Computed values

Crystal, Symmetry, System, Functional, Remark, Result
wurtzite-structure Ga0.75Sc0.25N with 2.08% of its cation sites occupied by Lu, -, "unstressed, one Ga35Sc12LuN48 SQS, uniform polarity inversion across the flat-layer hexagonal state", HSE06 on r2SCAN+rVV10 geometries, -, calculated electronic band gap (at the transition state) 2.7 eV
tetragonal TiAl (titanium aluminide), P4/mmm, "S interstitial (S_i), S incorporated from H2S with loss of H2, at its preferred site coordinated to 4 Ti and 2 Al", r2SCAN+rVV10 on rescaled r2SCAN geometries, "not checked against measurements; run without spin, though r2SCAN would give the crystal moments", E_sol (no ZPE) 0.47 eV; solution energy including r2SCAN zero-point energy 0.40 eV
isolated slab with 6 metal-atom layers built from bulk P42/nmc Hf0.5Zr0.5O2 in the (101) orientation, -, "indexed on a 3.6 × 3.6 × 5.2 Å cell, Hf and Zr in alternate planes, bare, doped with 2 La for Hf and 1 O vacancy per 45 Å² cell, dopants in the second cation layer", r2SCAN+rVV10, not checked against measurements; the doped film is only metastable, average ECN of La 7.7; average La bond length 2.425 Å; average Bader charge of La 2.14 e; shortest interatomic distance d(La–La) 3.57 Å; minimum La–oxygen vacancy separation 3.99 Å; bond-vector change averaged over bonds far from the dopants 0.05 Å
beta-silicon nitride, -, "Si–vacancy complex (Si_N–Va_N), first N site 3-coordinate by Si, mean 1.73 Å, second N site 3-coordinate by Si, mean 1.74 Å, spin-only moments 1 μB (charge +1) and 0 μB (charge 0), charge +1 in a higher-lying local minimum", HISS, "such barriers missed their lab check, and real ones can be far lower", Marcus barrier height for hole trapping at the defect with charge 0 0.18 eV
RuH(PF3)3 on the Al-terminated (100) surface of RuAl, -, -, r2SCAN+rVV10//rev-vdW-DF2, the same calculation in rev-vdW-DF2 missed its lab check, "formation energy (reference phases: Ru(s), HF(g), PH3(g), H2(g)) -9.07 eV"
tetragonal ordered Ge0.25Si0.75, P-4m2, "Li-for-Si substitution (Li_Si), ordered alloy, Wyckoff position 2g with 2 Si and 2 Ge neighbors at an average distance of 2.38 Å, most favorable growth conditions for this defect, Δμ_Li = -0.6 eV, Δμ_Si = 0 eV", r2SCAN with HSE06 band edges, the defect may not keep this charge in a larger cell; an unsure finite-size correction; not checked against measurements, E_form at the VBM (q = -3) 6.38 eV
the gas-phase oxidative addition Rh(acac)(cod) + SiH4 → RhH(SiH3)(acac)(cod), -, "acac: acetylacetonate, cod: 1,5-cyclooctadiene", ωB97X-D3(BJ), "a species has a lower, rearranged form", "ΔrS(298 K, 1 bar) -135.1 J/(mol K); ZPE contribution to the enthalpy of reaction 8.4 kJ/mol"
BaPtIn2, Cmcm, "r2SCAN structure, axes a < c < b", r2SCAN + Boltzmann transport with a constant mean free path, not checked against measurements, "transverse ordinary magnetoresistance Δρ/ρ0 (three-axis mean, B × mean free path = 100 T·nm) 1.5 %; transverse ordinary magnetoresistance Δρ/ρ0 (three-axis mean, B × mean free path = 1000 T·nm) 37 %; longitudinal orbital MR (three-axis average, field × mean free path = 100 T nm) 0.49 %; longitudinal orbital MR (three-axis average, field × mean free path = 1000 T nm) 12 %"
aminated (001)-oriented monoclinic HfO2 with surface densities of 3.8 nm⁻² for bridging NH2 and 3.8 nm⁻² for bridging OH, -, -, HSE06 ΔSCF on r2SCAN+rVV10 geometries, "its lab check passed, but had no case like this; the surface is metastable, as it has a lower form", "O 1s core ionization energy at an interior site around 5 Å deep (from the vacuum level, calibrated to one experimental peak) 534.70 eV"
"reaction SiFI(a) → SiF(a) + I(a) on IrSi(011), Si termination, b < a < c axis convention", -, -, harmonic transition-state theory on rev-vdW-DF2, this method missed its lab check on barriers; the saddle has no imaginary mode on a rigid slab, log10 kf(200 °C) in s⁻¹ 7.5; log10 kf(300 °C) in s⁻¹ 8.4; log10 kf(400 °C) in s⁻¹ 9.0; base-10 logarithm of the per-site reverse rate constant in s⁻¹ at 300 °C and unit coverages 9.1
amorphous gallium zinc oxide (Ga:Zn = 2:1 in atomic ratio) with interstitial oxygen, -, "peroxide-type site, coordination in charge state 0: O_a (Ga 1.90 Å, Zn 2.15 Å, Zn 2.31 Å), O_b (Zn 2.01 Å, Zn 2.04 Å)", HISS, "a learned potential made the glass; not checked against measurements, and a related check on crystals missed; a single hole may be bound too weakly; one site in one model", effective electron–electron correlation energy U -0.22 eV
"Si(100)-(2×1), with one Cl on each dimer atom versus amorphous SiO2 with 4.1 OH per nm²", -, "initial uptake of SiHCl3 with no inhibitor, precursor at 10 Pa", transition-state theory on HSE06-D3(BJ)//r2SCAN+rVV10 (no better than guessing on published processes), "r2SCAN+rVV10 missed its lab check on sticking probabilities; first steps on ideal surfaces, not a film's selectivity; one patch of a glass that a learned potential made; the limits are for a further step that takes 1 s or no time; the slab has a lower form; this approach missed its lab check on selectivity; uptake on Cl-terminated Si may be too high", "lower bound on log10 of the ratio of the uptake rate on Cl-terminated Si to that on SiO2 at 400 °C -23.1; lower bound on log10 of the ratio of the uptake rate on Cl-terminated Si to that on SiO2 at 500 °C -21.6; lower bound on log10 of the ratio of the uptake rate on Cl-terminated Si to that on SiO2 at 600 °C -20.5; upper limit of the log10 uptake rate ratio, Cl-terminated Si vs. SiO2, at 400 °C -9.6; upper limit of the log10 uptake rate ratio, Cl-terminated Si vs. SiO2, at 500 °C -8.1; upper limit of the log10 uptake rate ratio, Cl-terminated Si vs. SiO2, at 600 °C -7.0"
polar orthorhombic Hf0.5Zr0.5O2 (space group 29) with cation-site Sr at 3.12% and compensating O vacancies on 1.56% of the O sublattice, -, "(001)-oriented film, ε = -3% (biaxial), one Zr16Hf15SrO63 special quasirandom structure, monodomain, x1 along the long cell axis, x3 along P referenced to fluorite", DFT-LDA, not checked against measurements, elastic stiffness C44 91 GPa; elastic stiffness C55 100 GPa; elastic stiffness C66 142 GPa
amorphous In-Ga-Zn oxide (In:Ga:Zn = 1:3:2), -, "O atom (bonded to 2 In and 1 Ga; 3.90 Å from the defect) at interstitial H (charge +1; as a hydroxyl; nearest metals Zn at 2.4 Å, Zn at 2.5 Å, In at 2.6 Å, Zn at 2.7 Å and Zn at 3.0 Å)", r2SCAN meta-GGA, "not checked against measurements; a learned potential made the glass; without the cell's charged background, about 0.2 eV higher per unit of positive charge; with the core hole its sign may differ", "initial-state contribution to the O 1s binding energy shift from the average over O atoms in the defect-free film -0.24 eV; O 1s BE shift (initial state only, same atom, defective minus pristine) 0.18 eV"
gas-phase reaction WF6 → WF5 + F, -, -, r2SCAN-D4//PBE0-D3(BJ), -, ΔH_rxn at 298 K 525.3 kJ/mol
gaseous Te(iPr)F, -, name: fluoro(isopropyl)tellurium, ωB97M-V//ωB97X-D3(BJ), -, Te 5p contribution to the orbital from which the electron is removed in vertical ionisation 90 %; F 2p contribution to the orbital from which the electron is removed in vertical ionisation 6 %; √⟨r²⟩ of the orbital emptied upon vertical ionization 1.6 Å